According to DFT-HSE06, the (C_{B}–C_{N}) defect complex in hexagonal BN (at the measured lattice, charge +1, spin 1/2, about C2v symmetry, nucleus: N with 3 B at 1.43 to 1.46 Å, 4.28 Å from the atom with the most spin) has a local p-channel spin population (PAW-sphere projection) of 0.019 electrons. At the DFT-HSE06 level, the (Si_{Hf}–N_{i}) defect complex in baddeleyite-type HfO2 (charge +2, spin 1/2, about C1 symmetry, nucleus: O with 1 N at 1.30 Å and 2 Hf at 2.18 to 2.41 Å, 1.3 Å from the atom with the most spin) shows a local p-channel spin population (PAW-sphere projection) of 0.156 electrons. At the DFT-HSE06 level, the (Y_{Al}–Zn_{Al}) defect complex in wurtzite AlN (charge 0, spin 1/2, about Cs symmetry, nucleus: N with 2 Al at 1.86 to 1.87 Å, 1 Zn at 2.07 Å and 1 Y at 2.17 Å, with the most spin) shows a local p-channel spin population (PAW-sphere projection) of 0.417 electrons. According to DFT-HSE06, the (Ca_{Ga}–Li_{Ga}) defect complex in monoclinic Ga2O3 (charge -2, spin 1/2, on the Ga site with 4 O at a mean 1.84 Å and the Ga site with 6 O at a mean 2.00 Å, about C1 symmetry, nucleus: O with 3 Ga at 1.84 to 1.96 Å, 2.76 Å from the atom with the most spin) has a local p-channel spin population (PAW-sphere projection) of 0.015 electrons. At the DFT-HSE06 level, Rh_{Zr} in m-O2Zr (charge +1, spin 1, about C1 symmetry, nucleus: O with 1 Rh at 2.08 Å and 3 Zr at 2.18 to 2.32 Å, 2.08 Å from the atom with the most spin) shows a local p-channel spin population (PAW-sphere projection) of 0.011 electrons. At the DFT-HSE06 level, the (Si_{La}–Y_{La}) defect complex in hexagonal La2O3 (charge 0, spin 1/2, about Cs symmetry, nucleus: O with 1 Y at 2.19 Å and 3 La at 2.35 to 2.43 Å, 2.19 Å from the atom with the most spin, mean of 2 alike) (remark: this charge is never the stable one) shows a local p-channel spin population (PAW-sphere projection) of 0.019 electrons. According to DFT-HSE06, Ni on Sn's site in rutile SnO2 (P42/mnm) (charge +1, spin 1/2, about C2v symmetry, nucleus: O with 1 Ni at 1.91 Å and 2 Sn at 2.09 to 2.11 Å, 2.66 Å from the atom with the most spin, mean of 4 alike) has a local p-channel spin population (PAW-sphere projection) of 0.021 electrons. At the DFT-HSE06 level, V_{O} in O4SiZr (I4_1/amd, tetragonal) (charge +1, spin 1/2, about Cs symmetry, nucleus: O with 1 Si at 1.63 Å and 2 Zr at 2.16 to 2.23 Å, 3.51 Å from the atom with the most spin, mean of 2 alike) (remark: this charge is never the stable one) shows a local p-channel spin population (PAW-sphere projection) of 0.010 electrons. At the DFT-HSE06 level, Li on Mg's site next to a vacancy of O in MgO (Fm-3m) (charge 0, spin 1/2, about C4v symmetry, nucleus: O with 6 Mg at 2.09 to 2.13 Å, 3.67 Å from the atom with the most spin, mean of 4 alike) shows a local p-channel spin population (PAW-sphere projection) of 0.013 electrons. At the DFT-HSE06 level, the (Ga_{Al}–N_{O}) defect complex in corundum (Al2O3) (charge +2, spin 1/2, about C1 symmetry, nucleus: N with 1 O at 1.44 Å and 3 Al at 1.96 to 2.10 Å, part of the defect and with the most spin) shows a local p-channel spin population (PAW-sphere projection) of 0.513 electrons. According to DFT-HSE06, Ga on Hf's site next to Sc on Hf's site in HfZrO4 (Pc) (polar orthorhombic phase, Hf and Zr in alternate (001) planes, charge -1, spin 1/2, about C1 symmetry, nucleus: O with 1 Ga at 2.00 Å, 1 Zr at 2.34 Å and 1 Sc at 2.41 Å, with the most spin) (remark: this charge is never the stable one) has a local p-channel spin population (PAW-sphere projection) of 0.674 electrons. At the DFT-HSE06 level, the (F_{O}–P_{Si}) defect complex in sinoite (N2OSi2) (charge -1, spin 1/2, about C1 symmetry, nucleus: O with 2 Si at 1.59 to 1.62 Å, 2.84 Å from the atom with the most spin) (remark: this charge is never the stable one) shows a local p-channel spin population (PAW-sphere projection) of 0.027 electrons. According to DFT-HSE06, N on O's site next to a vacancy of O in cubic Y2O3 (Ia-3) (charge +2, spin 1/2, about C1 symmetry, nucleus: O with 4 Y at 2.24 to 2.34 Å, 2.89 Å from the atom with the most spin) has a local p-channel spin population (PAW-sphere projection) of 0.027 electrons. At the DFT-HSE06 level, the (Mn_{Ga}–O_{N}) defect complex in wurtzite GaN (charge +1, spin 2, about Cs symmetry, nucleus: O with 3 Ga at 1.99 to 2.00 Å and 1 Mn at 2.15 Å, part of the defect, 2.15 Å from the atom with the most spin) shows a local p-channel spin population (PAW-sphere projection) of 0.041 electrons. At the DFT-HSE06 level, Co on Ti's site in rutile TiO2 (P42/mnm) (charge -1, spin 2, about D2h symmetry, nucleus: O with 2 Ti at 1.93 to 1.94 Å and 1 Co at 1.97 Å, 1.97 Å from the atom with the most spin, mean of 2 alike) (remark: the ground state is unsure) shows a local p-channel spin population (PAW-sphere projection) of 0.100 electrons. According to DFT-HSE06, Pt_{Ti} in antiferrodistortive O3SrTi (charge -1, spin 1/2, about C1 symmetry, nucleus: O with 1 Ti at 1.92 Å, 1 Pt at 2.00 Å and 4 Sr at 2.62 to 2.90 Å, 2.0 Å from the atom with the most spin) (remark: some of the distortion may be the host's own) has a local p-channel spin population (PAW-sphere projection) of 0.006 electrons. According to DFT-HSE06, the (S_{O}–Zr_{Si}) defect complex in alpha-quartz O2Si (charge -1, spin 1/2, about C1 symmetry, nucleus: O with 2 Si at 1.60 to 1.63 Å, 3.64 Å from the atom with the most spin) has a local p-channel spin population (PAW-sphere projection) of 0.005 electrons. According to DFT-HSE06, N on C's site next to O on C's site in C (Fd-3m) (charge 0, spin 1/2, about Cs symmetry, nucleus: N with 3 C at 1.44 to 1.46 Å, part of the defect, 2.98 Å from the atom with the most spin) has a local p-channel spin population (PAW-sphere projection) of 0.003 electrons. According to DFT-HSE06, Hf_{Ge} in quartz-type GeO2 (charge +1, spin 1/2, about C1 symmetry, nucleus: O with 1 Ge at 1.74 Å and 1 Hf at 1.90 Å, 3.05 Å from the atom with the most spin) has a local p-channel spin population (PAW-sphere projection) of 0.051 electrons. According to DFT-HSE06, the (O_{P}–S_{P}) defect complex in zincblende GaP (charge +1, spin 1/2, about Cs symmetry, nucleus: O with 3 Ga at 2.00 to 2.01 Å, part of the defect, 2.84 Å from the atom with the most spin) (remark: this charge is never the stable one) has a local p-channel spin population (PAW-sphere projection) of 0.044 electrons.